Simulation summary

Q: What does HSE06 on r2SCAN geometries give for Sn on Si's site at the Si core of the Lomer edge dislocation in SiC in F-43m (Burgers vector 1/2⟨110⟩, line along ⟨110⟩, glide plane (001), core structure: 5/7 ring, one defect per 12.3 Å of line) (remark: the same calculation in r2SCAN missed its lab check in Si; the crystal between the cell's cores is strongly sheared)?
A: The binding energy to the dislocation (positive = attractive) at a Fermi level 0.34 eV above the VBM is 1.43 eV and the binding energy to the dislocation (positive = attractive) at a Fermi level 2.18 eV above the VBM is 1.43 eV.

Task: estimate the r²SCAN result for Be on Si's site at the 90° Shockley partial in elemental silicon in #227 (Burgers vector 1/6⟨112⟩, line along ⟨110⟩, glide plane (111), core structure: glide set, with the double-period reconstruction, one defect per 15.4 Å of line) (remark: this method missed its lab check).
Answer: defect–dislocation interaction energy at E_F = E_g/2 above the VBM, attraction counted as positive, charge -1 at the core and -2 in bulk 0.48 eV, segregation energy to the dislocation for charge state 0, sign chosen so that positive means attraction 0.72 eV, segregation energy to the dislocation for charge state -1, sign chosen so that positive means attraction 0.58 eV and segregation energy to the dislocation for charge state -2, sign chosen so that positive means attraction 0.29 eV

Q: What does HSE06 on r2SCAN geometries give for Si on As's site at the perfect screw dislocation in gallium monoarsenide in #216 (Burgers vector 1/2⟨110⟩, line along ⟨110⟩, core structure: glide set, reconstructed with a double period, one defect per 16.0 Å of line) (remark: the same calculation in r2SCAN missed its lab check in Si)?
A: The binding energy to the dislocation (positive = attractive) at a Fermi level 0.17 eV above the VBM is 1.12 eV and the binding energy to the dislocation (positive = attractive) at a Fermi level 1.16 eV above the VBM is 0.54 eV.

Q: What does r²SCAN give for interstitial Li at the P core of the 30° Shockley partial in indium monophosphide in #216 (Burgers vector 1/6⟨112⟩, line along ⟨110⟩, glide plane (111), core structure: glide set, with its core atoms paired along the line, one defect per 16.7 Å of line) (remark: this method missed its lab check in Si; includes the potential of a charged line, which depends on the cell)?
A: The binding energy to the dislocation (positive = attractive) at a Fermi level 0.49 eV above the VBM is -0.04 eV and the binding energy to the dislocation (positive = attractive) at a Fermi level 0.99 eV above the VBM is 0.82 eV.